DFT-r2SCAN gives IrRuNi₂Si₂ in P4mm (remark: doubtful: the cells may be in different spin or electronic states, so their differences needn't come from the stated change) a density of states within about 0.4 eV of the Fermi level of 0.653 states/eV per atom and a highest zone-centre vibration of the computed cell of 436.3 cm⁻¹.

DFT-r2SCAN gives La₂AgSi in Pmmm a volume of 26.5 Å³/atom.

DFT-PBEsol predicts that Sc₃Sn in P6₃/mmc has an energy of formation of -0.49 eV/atom.

DFT-HSE06 predicts that CsSeO4 in P-1 has a volume of 21.8 Å³/atom.

DFT-r2SCAN gives Na₂Li₂Cd₂Se₃S in C2 a density of 3.898 g/cm³, a mean distance to the nearest neighbour of 2.725 Å, a lattice constant a of 5.882 Å, a lattice constant b of 13.63 Å, a lattice constant c of 5.885 Å and a β of the conventional cell of 90.02 °.

DFT-PBEsol gives NaKAuAs in Ama2 (remark: doubtful) a static permittivity of 18.2.

PBEsol+DMFT gives NiCuTe in F-43m a largest lasting moment of a d shell in the paramagnet of 0.075 μB, a largest instantaneous moment of a d shell of 0.928 μB and a mass enhancement of the quasiparticles of 1.206.

DFT-PBEsol predicts that Cd₂Hg₃STe₄ in R3m (remark: without LO-TO splitting) has a top optical phonon of 259 cm-1.